[r2SCAN] NaAu(SH)2 in C2, window: 120 400: absolute Raman efficiency of the dominant line in the 120–400 cm⁻¹ window = 476.5 10⁻⁹ per cm and steradian, total Raman dS/dΩ (non-LO modes, 120–400 cm⁻¹) = 1209.8 10⁻⁹ per cm and steradian, fraction of the full spectrum's integrated Raman intensity due to the strongest line from 120 to 400 cm⁻¹ = 13 %, maximum zone-center phonon frequency without the nonanalytic correction = 2486 1/cm
[r2SCAN] SnPO3 in P21/c, window: 120 400: absolute Raman efficiency of the dominant line in the 120–400 cm⁻¹ window = 25.3 10⁻⁹ per cm and steradian, total Raman dS/dΩ (non-LO modes, 120–400 cm⁻¹) = 83.0 10⁻⁹ per cm and steradian, fraction of the full spectrum's integrated Raman intensity due to the strongest line from 120 to 400 cm⁻¹ = 9 %, maximum zone-center phonon frequency without the nonanalytic correction = 1115 1/cm
[r2SCAN] KTh2V3O12 in No. 88, window: 120 400: absolute Raman efficiency of the dominant line in the 120–400 cm⁻¹ window = 252.3 10⁻⁹ per cm and steradian, total Raman dS/dΩ (non-LO modes, 120–400 cm⁻¹) = 787.8 10⁻⁹ per cm and steradian, fraction of the full spectrum's integrated Raman intensity due to the strongest line from 120 to 400 cm⁻¹ = 15 %, maximum zone-center phonon frequency without the nonanalytic correction = 925 1/cm
[r2SCAN] La2MoO6 in No. 142, window: 120 400: absolute Raman efficiency of the dominant line in the 120–400 cm⁻¹ window = 192.1 10⁻⁹ per cm and steradian, total Raman dS/dΩ (non-LO modes, 120–400 cm⁻¹) = 713.0 10⁻⁹ per cm and steradian, fraction of the full spectrum's integrated Raman intensity due to the strongest line from 120 to 400 cm⁻¹ = 11 %, maximum zone-center phonon frequency without the nonanalytic correction = 916 1/cm
[r2SCAN+rVV10] TiO(SO4) in No. 19, window: 120 400: absolute Raman efficiency of the dominant line in the 120–400 cm⁻¹ window = 152.2 10⁻⁹ per cm and steradian, total Raman dS/dΩ (non-LO modes, 120–400 cm⁻¹) = 990.1 10⁻⁹ per cm and steradian, fraction of the full spectrum's integrated Raman intensity due to the strongest line from 120 to 400 cm⁻¹ = 6 %, maximum zone-center phonon frequency without the nonanalytic correction = 1265 1/cm